When the reaction AlH(Cp)* → AlH* + (Cp)* on Al-terminated θ-CuAl2(001) is calculated with RPBE//rev-vdW-DF2, the energy barrier for the surface reaction from the adsorbed initial state is 0.56 eV.
We ran rev-vdW-DF2 on the bond-breaking step RuO<sub>4</sub>* → RuO<sub>3</sub>* + oxygen adatom on ruthenium (0001) with a preadsorbed CO density of 7.9 nm⁻² (surface cell area 1.02 nm²) (remark: this method missed its lab check on clean surfaces' barriers; a bond is so stretched that an adsorbate may be little more than its pieces; an adsorbed state may be short-lived; it may split as it lands; a ligand has nearly left the adsorbed molecule; the top lies below the separated reactants or products) and found that its energy barrier for the surface reaction from the adsorbed initial state is -0.04 eV.
When the decomposition of adsorbed SiI<sub>2</sub>OC(CH<sub>3</sub>)(CHC(CH<sub>3</sub>)(O)) to adsorbed acetylacetonate and adsorbed SiI<sub>2</sub> on the silicon-terminated (111) surface of NiSi<sub>2</sub> (acac: acetylacetonate) is calculated with optB88-vdW//rev-vdW-DF2 (remark: the same calculation in rev-vdW-DF2 missed its lab check; a reactant or product has no intact minimum; further bonds break past the saddle), the energy barrier for the surface reaction from the adsorbed initial state is 1.42 eV.
When the reaction Ta(NH2)Br* → Ta(HBr)(NH)* on N-terminated ε-TaN(10-11) is calculated with r2SCAN+rVV10//rev-vdW-DF2 (remark: the same calculation in rev-vdW-DF2 missed its lab check; only an estimate, as no saddle converged), the energy barrier for the surface reaction from the adsorbed initial state is 2.85 eV.